We ran DFT-HSE06 on Sr3O5C (space group Pnma) and found that its calculated lowest direct bandgap is 6.39 eV. We ran DFT-r2SCAN on Ba3GeO5 (space group I4/mcm) and found that its calculated lowest direct bandgap is 3.65 eV. When tetrarooseveltite (BiAsO4) is calculated with DFT-HSE06, the calculated lowest direct bandgap is 4.57 eV. When ReTaO6 (space group Fm-3m) is calculated with DFT-HSE06, the calculated lowest direct bandgap is 1.60 eV.